DFT results

## Cu3AsO2Se2 (space group C2)
HSE06 results
theoretical band gap: 0.00 eV

## Sr2ZnAsSb (space group P2_1/m)
PBEsol results
volume: 30.0 Å³ per atom

## In2SbSe (space group P4/mmm)
WC results
volume: 25.9 Å³ per atom

## KSrCO3F (space group P-6m2), (0001)-plane biaxial strain: -3%, cell clamped out of plane
AM05 results
energy relative to the unstrained cell: 13.03 meV/atom
mean in-plane stress, positive in tension: -4.280 GPa

## ordered Mg0.25Cd0.5Hg0.25Te (space group P-42m), P = 1 GPa
HSE06 results
change in volume: -2.392 %

## AgPtCu (space group P4/nmm), on the lattice of CoPtCu
PBEsol+SOC results
density of states within about 0.2 eV of the Fermi level: 0.397 states/eV per atom

## B2 TiCu (space group Pm-3m), in the TiRu lattice
HSE06 results
remark: without LO-TO splitting
highest zone-center phonon frequency: 228 cm⁻¹

## BeZn3Te4 (space group P-4m2), +2.4% (100) biaxial strain
HSE06 results
theoretical smallest direct gap: 2.271 eV

## MnHgS2 (space group P3m1)
r2SCAN results
volume: 24.1 Å³ per atom

## ordered K3AuSe0.5S1.5 (space group R3)
WC results
remark: doubtful
hole mass (harmonic mean over directions): 2.974 m_e

## Ga5P4As (space group I-4m2), on the lattice of Al5P4As
HSE06 results
theoretical smallest direct gap: 2.203 eV
measured: GaP0.8As0.2 (alloy, F-43m): smallest direct gap 2.44 eV (polycrystal, 1e+17 carriers per cm³, 300 K, electroreflectance)

## ordered In0.5Al1.5NAs (space group P3m1), +3.6% shear deformation between [1-100] and [11-20]
SOGGA results
density of states within about 0.2 eV of the Fermi level: 0.097 states/eV per atom
energy relative to the unstrained cell: 2.469 meV/atom
shear stress: 1.166 GPa